First-principles data

With DFT-HSE06, we obtain for an oxygen–hafnium divacancy (VO–VHf) in baddeleyite-type HfO₂ (charge -3, spin 1/2, on the O site with 3 Hf at a mean 2.08 Å, about C1 symmetry, nucleus: O with 3 Hf at 2.05 to 2.11 Å, 2.11 Å from the atom with the most spin) an oxygen-17 hyperfine interaction tensor eigenvalue closest to zero of -3.49 MHz, a principal component of A(¹⁷O) with the second-largest magnitude of -4.30 MHz, an oxygen-17 hyperfine interaction tensor eigenvalue farthest from zero of -15.3 MHz and a core-polarization contribution to the ¹⁷O isotropic hyperfine coupling constant of 1.37 MHz.
Calculations on Ag on Ga's site in wurtzite GaN in P63mc (charge -2, no free-carrier scattering, 1e20 defects/cm³) with HSE06 (partly with r2SCAN force constants) + T-matrix and Boltzmann transport (remark: the same calculation in r2SCAN missed its lab check on dopants that give free carriers; the defect's scattering is probably a little low) yield an average phonon-defect relaxation rate 1/τ at 1 THz, force-constant change only of 0.12 ns⁻¹, an average phonon-defect relaxation rate 1/τ at 1.5 THz, force-constant change only of 0.67 ns⁻¹, an average phonon-defect relaxation rate 1/τ at 2 THz, force-constant change only of 3.3 ns⁻¹, an average phonon-defect relaxation rate 1/τ at 3 THz, force-constant change only of 150 ns⁻¹, an average phonon-defect relaxation rate 1/τ at 4 THz, force-constant change only of 61 ns⁻¹ and an average phonon-defect relaxation rate 1/τ at 6 THz, force-constant change only of 75 ns⁻¹.
With PBEsol ΔSCF on r2SCAN geometries, we obtain for a Hf atom (bonded to 5 O at 1.96 to 2.29 Å, 1 H at 2.07 Å and 1 N at 2.29 Å; bonded to the added H; 2.5 Å into the monoclinic HfO2(010) from the electrode's outer plane) at interstitial H (1.7 Å into the monoclinic HfO2(010) from the electrode's outer plane) in a stack of TiN(001)/monoclinic HfO₂(010)/TiN(001) capacitor (remark: atoms' shifts narrowly missed their lab check; one small model of the interface; the stack has a lower, rebuilt form; includes a wider rearrangement of the stack; atoms move off their sites; without the defect, a final state screened by an electron from the metal, up to 1 eV under the poorly screened one; a final state screened by an electron from the metal, up to 1 eV under the poorly screened one; the frozen core made Hf's shifts 21% too large in test molecules) a Hf 4f core-level shift (CLS) referenced to the same atom in the defect-free cell of 0.60 eV, a Hf 4f initial-state shift referenced to the same atom without the defect of 0.56 eV and a core-hole screening contribution to the Hf 4f shift with respect to the same atom in the absence of the defect of 0.04 eV.
With DFT-HSE06, we obtain for a C substitutional on Al (CAl) in α-Al₂O₃ in #167 (remark: this method missed its lab check on levels) a zero-phonon line energy E_ZPL for capture of a hole by the defect with charge 0 of 4.75 eV, a reorganisation energy λ for hole capture by a centre of charge 0 of 2.20 eV, an average vibrational quantum for hole capture by a center of charge 0 of 94 meV, a Huang–Rhys factor (lower bound) for hole capture in the 0 charge state of 23.5, a classical hole capture barrier (q = 0) of 0.74 eV and a PL band maximum ħω_max for radiative capture of a VBM hole in charge state 0 of 2.55 eV.